r2SCAN+rVV10 with HSE06 band edges run on Fm-3m MgS(100) on P2/c InTaO4(110) finished: valence band offset ΔEv (positive if lower in InTaO4) = 2.03 eV, conduction band offset ΔEc (positive if lower in InTaO4) = 0.50 eV
r2SCAN+rVV10 with HSE06 band edges run on monoclinic ScTaO4(010) covered by SiO2(110) (I-42d) finished: valence band offset ΔEv (positive if lower in ScTaO4) = -0.72 eV, conduction band offset ΔEc (positive if lower in ScTaO4) = 1.31 eV
r2SCAN+rVV10 with HSE06 band edges run on cubic ZnS(111)A covered by rhombohedral YOF(0001) finished: valence band offset ΔEv (positive if lower in ZnS) = -1.90 eV, conduction band offset ΔEc (positive if lower in ZnS) = 1.36 eV
r2SCAN+rVV10 with HSE06 band edges run on zircon-type YVO4(110) covered by wurtzite-stannite Cu2MgSiS4(110) finished: valence band offset ΔEv (positive if lower in YVO4) = 3.35 eV, conduction band offset ΔEc (positive if lower in YVO4) = 2.01 eV
r2SCAN+rVV10 with HSE06 band edges run on cubic AlAs(110) covered by cubic Na2S(111) finished: valence band offset ΔEv (positive if lower in AlAs) = -0.92 eV, conduction band offset ΔEc (positive if lower in AlAs) = 0.68 eV
r2SCAN+rVV10 with HSE06 band edges run on F-43m ScPtSb(110) on F-43m GaP(110) finished: valence band offset ΔEv (positive if lower in GaP) = 1.24 eV, conduction band offset ΔEc (positive if lower in GaP) = -0.19 eV
r2SCAN+rVV10 with HSE06 band edges run on M-GdNbO4(110) covered by K2NiF4-type Ba2ZrS4(001) (remark: 4f levels left out) finished: valence band offset ΔEv (positive if lower in GdNbO4) = 1.83 eV, conduction band offset ΔEc (positive if lower in GdNbO4) = -1.99 eV
r2SCAN+rVV10 run on cubic GaP(110) covered by tetragonal AlGaAs2(100) [zincblende (110)] (remark: not checked against measurements) finished: valence band offset ΔEv (positive if lower in GaP) = 0.28 eV, conduction band offset ΔEc (positive if lower in GaP) = -0.13 eV
r2SCAN+rVV10 with HSE06 band edges run on rhombohedral CdCN2(01-12) covered by rhombohedral Bi2Se3(0001) finished: valence band offset ΔEv (positive if lower in CdCN2) = -0.43 eV
r2SCAN+rVV10 with HSE06 band edges run on rhombohedral CaGa2As2(11-20) covered by orthorhombic Ba2ZnSb2(011) finished: valence band offset ΔEv (positive if lower in CaGa2As2) = -0.37 eV, conduction band offset ΔEc (positive if lower in CaGa2As2) = -0.15 eV
r2SCAN+rVV10 with HSE06 band edges run on orthorhombic BaB2Se6(001) covered by α-CaF2(110) finished: valence band offset ΔEv (positive if lower in BaB2Se6) = -5.27 eV, conduction band offset ΔEc (positive if lower in BaB2Se6) = 1.64 eV
r2SCAN+rVV10 with HSE06 band edges run on F-43m CdTe(110) on F-43m BN(110) finished: valence band offset ΔEv (positive if lower in BN) = 2.40 eV, conduction band offset ΔEc (positive if lower in BN) = -2.10 eV
r2SCAN+rVV10 with HSE06 band edges run on chalcopyrite AgAlTe2(103) covered by chalcopyrite CuInTe2(103), lattice match 2 (remark: not checked against measurements) finished: valence band offset ΔEv (positive if lower in AgAlTe2) = 0.48 eV, conduction band offset ΔEc (positive if lower in AgAlTe2) = -0.65 eV
r2SCAN+rVV10 with HSE06 band edges run on trigonal La2O3(0001) covered by zircon-type ZrSiO4(100) finished: valence band offset ΔEv (positive if lower in La2O3) = -1.04 eV, conduction band offset ΔEc (positive if lower in La2O3) = 0.18 eV
r2SCAN+rVV10 with HSE06 band edges run on cubic CaO(100) covered by cubic SrN2O6(100) finished: valence band offset ΔEv (positive if lower in CaO) = -3.97 eV, conduction band offset ΔEc (positive if lower in CaO) = -3.50 eV
r2SCAN+rVV10 with HSE06 band edges run on hexagonal BaNiO3(10-10) covered by trigonal GaPO4(10-10) finished: valence band offset ΔEv (positive if lower in BaNiO3) = -1.76 eV, conduction band offset ΔEc (positive if lower in BaNiO3) = 1.75 eV
r2SCAN+rVV10 with HSE06 band edges run on cubic Na2Se(110) covered by cubic OsSi(110) finished: valence band offset ΔEv (positive if lower in Na2Se) = 3.04 eV, conduction band offset ΔEc (positive if lower in Na2Se) = 0.89 eV
HSE06 run on cubic CdSe(110) covered by chalcopyrite CuAlTe2(110) finished: valence band offset ΔEv (positive if lower in CdSe) = 1.04 eV
r2SCAN+rVV10 with HSE06 band edges run on cubic SrTiO3(110) covered by orthorhombic YCrO3(001) finished: valence band offset ΔEv (positive if lower in SrTiO3) = 0.96 eV, conduction band offset ΔEc (positive if lower in SrTiO3) = 2.05 eV
HSE06 run on cubic GaP(110) covered by cubic AlAs(110) finished: valence band offset ΔEv (positive if lower in GaP) = 0.10 eV
r2SCAN+rVV10 with HSE06 band edges run on orthorhombic CaCl2(010) covered by orthorhombic RuP2(101) finished: valence band offset ΔEv (positive if lower in CaCl2) = 2.76 eV, conduction band offset ΔEc (positive if lower in CaCl2) = -3.24 eV
r2SCAN+rVV10 run on tetragonal AlGaAs2(100) [zincblende (110)] covered by tetragonal Si3Ge(112) [diamond structure (110)], lattice match 2 (remark: not checked against measurements) finished: valence band offset ΔEv (positive if lower in AlGaAs2) = 0.40 eV, conduction band offset ΔEc (positive if lower in AlGaAs2) = -0.51 eV
r2SCAN+rVV10 with HSE06 band edges run on tetragonal Ba3SiO5(001) covered by cubic SrTe(100) finished: valence band offset ΔEv (positive if lower in Ba3SiO5) = 0.75 eV, conduction band offset ΔEc (positive if lower in Ba3SiO5) = -1.99 eV
r2SCAN+rVV10 with HSE06 band edges run on stannite-type Ag2ZnSnS4(103) covered by hexagonal CdS(10-10) finished: valence band offset ΔEv (positive if lower in Ag2ZnSnS4) = -0.72 eV, conduction band offset ΔEc (positive if lower in Ag2ZnSnS4) = 0.15 eV